VASP (PBEsol, Makov-Payne) predicts that threefold-coordinated H adjacent to Al in polar HfO2 at Δμ(O) = −3.9 eV has an optical trap depth E_opt for the first electron of 0.848 eV and a binding energy of 0.413 eV.